DFT results

Q: What does DFT (r2SCAN) give for Ni₅Co₃O₁₆ (space group #166) (remark: the magnetic order is undecided)?
A: The net magnetic moment μ is 0.12 μB per atom.